First-principles data

| Formula | Symmetry | Method | Remark | Result |
|---|---|---|---|---|
| amorphous SiO$_2$/HfO$_2$ interface modified by an oxide layer of 75 at.% Ti and 25 at.% Zr on a cation basis | - | r²SCAN | a learned potential made the glass | ΔVt 0.048 V; thickness increment Δt 2.50 Å; energy relative to the crystalline oxide, normalised per cation 0.223 eV |
| tetragonal Rh$_2$Ir$_3$ | I4/mmm, No. 139 | r²SCAN | - | enthalpy of formation -0.02 eV/atom |
| β-AlGaO$_3$/β-(Al$_x$Ga$_{1-x}$)$_2$O$_3$ (x = 0.75) heterojunction on a (001) β-Al$_{1.5}$Ga$_{0.5}$O$_3$ substrate | - | a dielectric-dependent hybrid + SOC | this method failed a lab check: barrier for holes | valence band discontinuity ΔE$_v$ (positive if higher in β-AlGaO$_3$) 0.165 eV |
| chalcopyrite MgGeP$_2$(110) contacted by rhombohedral As(0001) | - | r2SCAN+rVV10 with HSE06 band edges | this method failed a lab check: a barrier's change between two metals on one substrate | n-type barrier height 0.685 eV; p-type barrier height 1.40 eV |
| Al0.1875Ga0.8125As/Al0.25Ga0.75As0.8125Sb0.1875 on GaAs(001) | - | HSE06 + SOC | - | conduction band discontinuity ΔE$_c$ (positive if higher in Al$_{0.25}$Ga$_{0.75}$As$_{0.8125}$Sb$_{0.1875}$) 0.104 eV; valence band discontinuity ΔE$_v$ (positive if higher in Al$_{0.1875}$Ga$_{0.8125}$As) -0.269 eV; computed E$_g$(Al$_{0.1875}$Ga$_{0.8125}$As) 1.53 eV; computed E$_g$(Al$_{0.25}$Ga$_{0.75}$As$_{0.8125}$Sb$_{0.1875}$) 1.37 eV |
| cubic AlP(110) on a cubic Si(110) substrate | - | r2SCAN+rVV10 | - | work of separation W$_{sep}$ 2.75 J/m²; minimum atom–atom distance between film and substrate 2.29 Å; dipole-induced potential shift at the interface -0.417 eV |
| cubic Ca$_3$SnO(100) contacted by B2 VTc(100) | - | r2SCAN+rVV10 with HSE06 band edges | this method failed a lab check: a barrier's change between two metals on one substrate | n-type barrier height 0.715 eV; p-type barrier height -0.474 eV |
| tetragonal ordered AgIn$_{0.5}$Ga$_{0.5}$S$_2$ | I$\bar{4}$, No. 82 | r²SCAN | - | lattice mismatch strain on Ge(001) (best symmetry-preserving match) 2.6 %; misfit strain ε on Ge(001) (optimal simple match with symmetry preserved) 2.58 %; epitaxial strain on Ge(001) (best simple match) 2.6 % |
| tetragonal Ir$_3$Si(101) on a rhombohedral Fe$_2$O$_3$(10$\bar{1}$1) substrate | - | r2SCAN+rVV10 | this method failed a lab check: work of separation | work of separation W$_{sep}$ 2.40 J/m² |
| BaTiO$_3$/Ba$_{0.5}$Sr$_{0.5}$Hf$_{0.25}$Ti$_{0.75}$O$_3$ heterojunction on a (001) SrTiO$_3$ substrate | - | a dielectric-dependent hybrid + SOC | - | valence band discontinuity ΔE$_v$ (positive if higher in BaTiO$_3$) 0.518 eV; computed E$_g$(BaTiO$_3$) 3.20 eV; computed E$_g$(Ba$_{0.5}$Sr$_{0.5}$Hf$_{0.25}$Ti$_{0.75}$O$_3$) 3.63 eV |
| YSb/GaSb(100) | - | r2SCAN with HSE06 band edges | this method failed a lab check: a barrier's change between two contacts on one III–V crystal; this method failed a lab check: a barrier's change between two nitrides or other such compounds on Si or Ge | n-type barrier height 0.626 eV; p-type barrier height -0.0882 eV |
| Zr$_3$In electrode on a-ZrO$_2$ | - | r²SCAN | a learned potential made the glass | work function of the separated electrode 3.50 eV; unrelaxed work of separation 3.57 J/m² |